1. LaRu in Pm-3m, no. 221: GGA-PBEsol electrical resistivity at 300 K 45 μΩ cm